Simulation summary

HfCoGa5 [P4/mmm], H interstitial defect (H_i) by BEEF-vdW -> H binding energy (one added atom) -1.01 eV, effective volume of one added hydrogen atom 4.3 Å³, total magnetic moment of the cell with one extra H atom relative to the pristine cell 0.00 μ_B
Hf9Pb3C7 [P3m1], without spin polarization by r2SCAN+rVV10 -> V/N 16.0 Å³ per atom
α-Mg3Bi2 [P-3m1] by DFT (r2SCAN) -> ρ_calc 5.84 g/cc, formation energy ΔE_cp relative to the most competing phases 7 meV per atom, cohesive energy E_c 2.26 eV per atom; vs observed: density 5.945 g/cm³ (298 K)
H|Ge2Si2|H at −1% strain with 15×10¹² electrons per cm² by VASP (PBE, rigid bands) -> bandgap Stark shift 115 meV, V_G 2.06 V, capacitance-equivalent thickness t_CET 1.72 nm